Calculated properties

*Ru(C2H4)F4 → *RuF4 + *C2H4 on the Al-terminated (100) facet of RuAl by r²SCAN+rVV10//rev-vdW-DF2 (remark: the same calculation in rev-vdW-DF2 missed its lab check; only an estimate, as no saddle converged) → activation barrier relative to the adsorbed reactant 1.19 eV
*Ir(CH2CHCH2) → *Ir(CH2CCH2) + *H over Ir(111) by RPBE//rev-vdW-DF2 → activation barrier relative to the adsorbed reactant 1.42 eV
reaction Ti(N(CH3)2)* → Ti* + N(CH3)2* on Si/Ti-terminated C54-TiSi2(131) (axes a < b < c) by r²SCAN+rVV10//rev-vdW-DF2 (remark: the same calculation in rev-vdW-DF2 missed its lab check) → activation barrier relative to the adsorbed reactant 1.28 eV
the reaction PH* → H* + P* on Al/Rh-terminated RhAl(110) by rev-vdW-DF2 (remark: this method missed its lab check) → activation barrier relative to the adsorbed reactant 0.25 eV
*CH3CH2CHCH2 → *CH3CHCHCH2 + *H over Rh(111) by RPBE//rev-vdW-DF2 → activation barrier relative to the adsorbed reactant 0.33 eV, ETS relative to the gas-phase reactant 0.26 eV
reaction Mo((CH3)3CN)2(N(CH3)2)2(NH2)* → Mo((CH3)3CN)2(N(CH3)2)2(NH)* + H* on Mo/N-terminated β-Mo2N(001) by RPBE//rev-vdW-DF2 → activation barrier relative to the adsorbed reactant 0.88 eV
reaction Ti(N(CH3)2)3(Cp)* → Ti(N(CH3)2)2(Cp)* + N(CH3)2* on Al-terminated Al3Ti(110) by r²SCAN+rVV10//rev-vdW-DF2 (remark: the same calculation in rev-vdW-DF2 missed its lab check; may include the slab's own magnetism) → activation barrier relative to the adsorbed reactant 0.39 eV, ETS relative to the gas-phase reactant -0.80 eV
HCN* → CN* + H* step on the Si-terminated RhSi(011) slab (MnP prototype, axes b < a < c) by rev-vdW-DF2 (remark: this method missed its lab check) → activation barrier relative to the adsorbed reactant 0.97 eV, ETS relative to the gas-phase reactant -0.08 eV